DFT results

At the PBEsol level, a neutral Ca-on-In antisite defect (site 1 of 2) in CaIn$_2$PbBr$_6$ [R3] (supercell of 30 atoms) shows a net spin moment of the cell of 1 μB and a largest spin moment on one atom of 0.212 μB.
At the PBEsol level, the UPAs (100) surface [P4/nmm] (3.8 Å thick) shows a mean distance to the nearest neighbour of 2.661 Å, a distance between the film's outermost nuclei of 2.505 Å and a shortest distance between two atoms of 2.624 Å.
At the PBEsol level, Ag$_2$Cr$_2$TiSe$_6$ [P$\bar{3}$1m] (remark: doubtful: differences from other cells or methods may come from unequal k-meshes, smearings or other settings) shows a spin polarisation near the Fermi level of 17.12 %.
At the LDA level, ordered CoSi$_{0.25}$Ge$_{0.75}$ [Cm] (remark: doubtful: it includes the strain energy of another functional's geometry) shows an energy of mixing from CoGe and CoSi in the C2/m structure of 17.20 meV/atom.
According to HSE06, a neutral Ir-on-Ti antisite (next to 5 Ir and 7 Ti) in Ti4Ir3 [P63/m] (28-atom cell) has a density of states within about 0.4 eV of the Fermi level of 0.470 states/eV per atom.
At the HSEsol level, Cd substituting for Mg (4-fold site) in Mg9Si5 [P63/m] (1 in 18) shows a density of states within about 0.4 eV of the Fermi level of 0.048 states/eV per atom.
At the r²SCAN level, WCoRh7 [Fmm2] shows a magnetic moment of 0.16 μB per atom.
At the r²SCAN level, P substituting for S in CsCuS [Cmcm] (1 in 12) shows a substitution energy of 2.25 eV.
According to HSE06, K$_4$NiO$_4$ [C2/m] has a computed band gap of 1.49 eV.
At the HSE06 level, VSiSb [P4/nmm] (remark: doubtful: it includes the strain energy of another functional's geometry) shows a formation energy of -0.38 eV per atom.
According to r²SCAN+SOC, In at the Zr position in Zr$_4$Co$_7$Ge$_6$ [Im$\bar{3}$m] (substituted fraction x = 1/8) has a substitution energy of 2.87 eV.
At the PBEsol level, RbPbTlBr6 [P312] shows a computed band gap of 1.37 eV.
At the HSEsol level, a (001) thin film of silver nickel oxide (ca. 7 Å thick, in the ordered crystal's own setting, outermost Ag sites occupied by Au) shows a largest spin moment on one atom of 1.137 μB.
At the PBEsol level, Co$_2$Ni$_3$Pt$_5$Cu$_6$ [P1] shows a formation energy of -0.02 eV per atom.
At the r²SCAN+rVV10 level, Br substituting for O in RuO2 [Pa-3] (1 in 16) (remark: doubtful: it includes the strain energy of another functional's geometry) shows a substitution energy of 4.77 eV.
At the PET-OMAD-S (machine-learned potential) level, a neutral Mg-on-Al antisite defect in Mg$_3$Y$_3$Pt$_2$Al [P31m] (supercell size: 54 atoms, reference: pure elements) shows a formation energy of 0.84 eV.
According to r²SCAN, Sb at the Bi position in RhBiS [P2$_1$3] (substituted fraction x = 1/8) has a lattice constant a of 6.171 Å, a mean distance from the doped site to its 4 nearest neighbours of 2.597 Å and a change in volume per atom of -0.659 %.
According to vdW-DF-cx, Ag at the Ir position in tetragonal VIr (substituted fraction x = 1/16) has a density of states within about 0.4 eV of the Fermi level of 0.994 states/eV per atom.
At the r²SCAN level, Pd at the Au position (site 1 of 3) in Ni$_3$Au$_5$ [Cmmm] (substituted fraction x = 1/20) shows a substitution energy of -0.33 eV.
According to r²SCAN+D3(BJ), ordered Zr$_{0.25}$Ti$_{0.75}$Se$_2$ [P2/m] has a mean distance from Ti to its 6 nearest neighbours of 2.561 Å.
At the PBEsol+DMFT level, MnCoPtAl [F$\bar{4}$3m] shows a largest lasting moment of a d shell in the paramagnet of 3.689 μB and a largest instantaneous moment of a d shell of 3.823 μB.
According to r²SCAN+rVV10, Cs$_5$CuSb$_2$ [R$\bar{3}$m] has a hole mass (harmonic mean over directions) of 0.887 m_e.
According to PBEsol, the ErSF (100) surface [P4/nmm] (3.7 Å thick) (remark: not the ground state) has an ionization energy of 6.17 eV.
At the r²SCAN-L level, ScTa$_3$Nb$_5$ [Imm2] (remark: doubtful: it includes the strain energy of another functional's geometry) shows an energy of mixing from ScNb8 and ScTa8 in the I4/mmm structure of 1.258 meV/atom.
At the HSE06 level, a (10$\bar{1}$0) thin film of CaMgAu$_2$ (ca. 9 Å thick, in the ordered crystal's own setting, outermost Au sites occupied by Zn) shows a computed band gap of 0.00 eV.
According to GFN1-xTB (tight binding), a neutral Se vacancy (site 1 of 2) in NbW$_3$S$_4$Se$_4$ [P$\bar{6}$m2] (supercell of 36 atoms) (remark: doubtful: it relaxed to a cell whose proportions differ from the given one's by over 8%) has a density of states within about 0.4 eV of the Fermi level of 0.384 states/eV per atom.
At the LDA level, a neutral P vacancy (site 2 of 2) in ordered Sr$_4$As$_{0.5}$P$_{2.5}$ [I$\bar{4}$] (supercell of 28 atoms) shows a density of states within about 0.4 eV of the Fermi level of 0.521 states/eV per atom.
According to r²SCAN, a (110) thin film of Fe$_4$IrAl$_5$ (~8 Å thick, outermost Al replaced by Ga) has a computed band gap of 0.00 eV.
At the HSEsol level, a (10$\bar{1}$0) thin film of Mn$_3$Sn (~9 Å thick, outermost Sn replaced by Pb) shows a magnetic moment of 2.74 μB per atom.
At the HSE06 level, the LaScRhSi$_2$ (100) surface [I$\bar{4}$m2] (8.3 Å thick) shows a computed band gap of 0.00 eV.
At the MVS level, P at the N position in Zr$_4$BN$_2$ [P2$_1$/m] (substituted fraction x = 1/8) shows a density of states within about 0.4 eV of the Fermi level of 0.393 states/eV per atom.
At the r²SCAN level, a neutral interstitial H atom in CaInGaF$_6$ [P312] (supercell size: 27 atoms, reference: pure elements) shows a formation energy of 1.56 eV.